DFT results

Ca<sub>2</sub>CuNSe (P4/mmm, no. 123) | r2SCAN shifted to the HSE06 gap | static index of refraction (electronic only) 2.53 | ion-clamped dielectric constant 6.39 | 589 nm refractive index 2.78 | zero-frequency electronic birefringence Δn(0) 0.092 | birefringence value (Δn) at λ = 589 nm 0.292 | photon energy at which the direct absorption coefficient reaches 1 μm⁻¹ 2.31 eV
C<sub>12</sub>H<sub>17</sub>NO<sub>4</sub>S (P2<sub>1</sub>, no. 4) | r2SCAN+rVV10 | number of 2p electrons per carbon atom in filled states 2.8 | DOS-weighted average of E − E<sub>VBM</sub> over occupied C 2p states -4.81 eV | number of 1s electrons per hydrogen atom in filled states 0.7 | DOS-weighted average of E − E<sub>VBM</sub> over occupied H 1s states -5.25 eV | number of 2p electrons per oxygen atom in filled states 4.6 | DOS-weighted average of E − E<sub>VBM</sub> over occupied O 2p states -3.82 eV
copper palladium telluride CuPdTe<sub>3</sub> (P2<sub>1</sub>/m, no. 11) | r2SCAN+rVV10 | E<sub>f</sub> -0.1 eV/atom
Cs<sub>2</sub>ClF (R-3m, no. 166) | r2SCAN+rVV10 shifted to the HSE06 gap | ordinary refractive index at 589 nm 1.59 | refractive index n<sub>c</sub> at 589 nm 1.61
C<sub>2</sub>H<sub>3</sub>N<sub>5</sub>O<sub>2</sub> (P2<sub>1</sub>2<sub>1</sub>2<sub>1</sub>, no. 19) | r2SCAN+rVV10 | computed E<sub>g</sub> 3.9 eV
potassium sodium uranium selenide K<sub>3</sub>NaU<sub>2</sub>Se<sub>6</sub> (C2/m, no. 12) | r2SCAN+rVV10 | E<sub>f</sub> -1.6 eV/atom
magnesium nickel silicide MgNiSi (I4/mmm, no. 139) | r²SCAN | mean atoms-in-molecules (AIM) basin volume for Mg 6.1 Å^3 | mean atoms-in-molecules (AIM) basin volume for Ni 14.9 Å^3 | mean atoms-in-molecules (AIM) basin volume for Si 23.8 Å^3
scandium niobium silicide ScNbSi (P4/nmm, no. 129) | r²SCAN | μ_0M_s 0.12 T | spin polarization at E<sub>F</sub> 16 %
lanthanum nickel zinc silicide La<sub>3</sub>Ni<sub>2</sub>Zn<sub>2</sub>Si<sub>4</sub> (Immm, no. 71) | r²SCAN | avg. Bader charge (La) 1.46 e | avg. Bader charge (Ni) -0.52 e | avg. Bader charge (Zn) -0.40 e | avg. Bader charge (Si) -0.63 e
Ta<sub>7</sub>Nb<sub>2</sub> intermetallic (P-3m1, no. 164) | r²SCAN | real permittivity ε′ at 633 nm -3.7 | imaginary part of the dielectric constant at a wavelength of 633 nm 7.7
cotunnite-type SrH<sub>2</sub> | r²SCAN | closest Sr–H contact distance 2.42 Å
Pa5NpN6 (C2/m) | r²SCAN | DOS at E<sub>F</sub> with SOC 0.61 per eV per atom
Y<sub>8</sub>Te<sub>4</sub>SeS<sub>3</sub> (R-3m, no. 166) | r2SCAN+rVV10 | avg. Bader charge (Y) 1.65 e | avg. Bader charge (Te) -1.44 e | avg. Bader charge (Se) -1.74 e | avg. Bader charge (S) -1.89 e
Sr<sub>2</sub>Ga<sub>3</sub>Al<sub>4</sub>Sn intermetallic (P-4m2, no. 115) | r²SCAN | E<sub>f</sub> -0.4 eV/atom
Cu<sub>6</sub>MgOF<sub>11</sub> (P1, no. 1) | r²SCAN | computed E<sub>CBM</sub> − E<sub>VBM</sub> in the gapped spin channel 3.27 eV
CaLaMnCrO<sub>6</sub> (Pc, no. 7) | r2SCAN+U | dE_g/dP 6.7 meV/GPa | computed volumetric deformation potential of the energy gap -1.29 eV | computed volume deformation potential of the minimum direct band gap 0.47 eV | normalized volume derivative of the magnetic moment, (V/M)(dM/dV) 0.42 | hydrostatic bulk modulus 191 GPa
Ag<sub>3</sub>AuZn<sub>3</sub> intermetallic (Cmmm, no. 65) | r²SCAN | hyperbolic spectral bandwidth Δ(ħω) 0.00 eV | interband ε<sub>2</sub> averaged over 800–2500 nm 56
V<sub>2</sub>WFe intermetallic (Pmma, no. 51) | r²SCAN | wavelength of the reflectance dip 410 nm | reflectance at the local minimum of the reflection spectrum 55 %
Y2Sc2BiSb (I4mm) | r2SCAN+rVV10 | ρλ product along the least favorable axis 40.5 ×10⁻¹⁶ Ω m² | charge-current spin polarization P<sub>j</sub> 22 %
NaLiPbCl4 (Imma) | r2SCAN+rVV10 | electron density-of-states effective mass 1.1 m_0 | N<sub>c</sub> at 300 K 2.8e+19 cm⁻³ | splitting between the lowest and second-lowest conduction bands 0.21 eV | hole effective mass 1.4 m_0 | hole DOS mass m<sub>dh</sub> 1.7 m_0 | 300 K effective density of valence-band states N<sub>V</sub> 5.4e+19 cm⁻³
potassium cadmium zinc telluride K<sub>2</sub>CdZn<sub>2</sub>Te<sub>4</sub> (C2/m, no. 12) | r2SCAN + spin-orbit coupling | VB spin splitting 0.00 meV | valence-band spin-splitting constant 0.00 eV Å | spin splitting Δ<sub>CB</sub> 0.00 meV | spin-splitting parameter α of the conduction band 0.00 eV Å
calcium nickel rhodium boride Ca<sub>2</sub>Ni<sub>2</sub>Rh<sub>3</sub>B<sub>4</sub> (Fmmm, no. 69) | r²SCAN | plasma frequency 2.64 eV | rms band velocity at the Fermi level 3.23 ×10⁵ m/s | figure of merit ρ<sub>0λ</sub> 24.3 ×10⁻¹⁶ Ω m² | minimum plasma energy ħω_p 2.07 eV | maximum plasma frequency 2.96 eV | figure of merit ρλ along the optimal transport axis 19.8 ×10⁻¹⁶ Ω m²
Co<sub>2</sub>Si(P<sub>2</sub>O<sub>7</sub>)<sub>2</sub> (C2/c, no. 15) | r2SCAN+U | splitting between the top valence band and the next same-spin band 0.11 eV
Sr<sub>2</sub>Mg<sub>4</sub>Ag<sub>3</sub>Zn intermetallic (P-4m2, no. 115) | r²SCAN | small-sphere absorption in water over the 400–700 nm range 32 μm²/μm³ | small-sphere absorption in water over the 700–1350 nm range 2.5 μm²/μm³